First-principles data

With r²SCAN, we obtain for RhPt4Cu7 (P-3m1) a Vzz(Rh) of -3.34 ×10²¹ V/m² and a ηQ(Rh) of 0.00.

With r²SCAN, we obtain for CePd6Cd (P4/mmm) a Vzz(Cd) of 2.09 ×10²¹ V/m² and a ηQ(Cd) of 0.00.

Calculations on TlNpBr5 (C2/c) with r2SCAN+U yield a Vzz(Tl) of -3.64 ×10²¹ V/m² and a ηQ(Tl) of 0.42.

With r²SCAN, we obtain for Sr2Au5Sn2 (C2/m) a Vzz(Sr) of 3.71 ×10²¹ V/m², a ηQ(Sr) of 0.89, a modulus of the strontium nuclear quadrupole coupling e²Qq/h of 27.4 MHz, a highest nuclear quadrupole resonance frequency of strontium of 4.26 MHz, a Vzz(Sn) of 13.4 ×10²¹ V/m² and a ηQ(Sn) of 0.35.

Calculations on tin(II) sulfate (P-1) with r2SCAN+rVV10 yield a Vzz(Sn) of -18.4 ×10²¹ V/m², a ηQ(Sn) of 0.06, a Vzz(S) of 1.38 ×10²¹ V/m², a ηQ(S) of 0.87, a modulus of the sulfur nuclear quadrupole coupling e²Qq/h of 2.31 MHz and a highest nuclear quadrupole resonance frequency of sulfur of 1.29 MHz.

Calculations on La5Au2Sb (I4/mcm) with r²SCAN yield a Vzz(Sb) of -6.17 ×10²¹ V/m², a ηQ(Sb) of 0.00, a modulus of the antimony nuclear quadrupole coupling e²Qq/h of 81.0 MHz and a highest nuclear quadrupole resonance frequency of antimony of 24.3 MHz.

Calculations on LiTl2SnBr5 (Cmc21) with r2SCAN+rVV10 yield a Vzz(Li) of 0.059 ×10²¹ V/m², a ηQ(Li) of 0.41, a modulus of the lithium nuclear quadrupole coupling e²Qq/h of 0.057 MHz, a highest nuclear quadrupole resonance frequency of lithium of 0.029 MHz, a Vzz(Sn) of -6.81 ×10²¹ V/m² and a ηQ(Sn) of 0.34.

Calculations on KTlH2Cl4 (I422) with r²SCAN yield a Vzz(K) of 0.34 ×10²¹ V/m², a ηQ(K) of 0.00, a modulus of the potassium nuclear quadrupole coupling e²Qq/h of 0.491 MHz, a highest nuclear quadrupole resonance frequency of potassium of 0.245 MHz, a Vzz(Tl) of 0.191 ×10²¹ V/m² and a ηQ(Tl) of 0.00.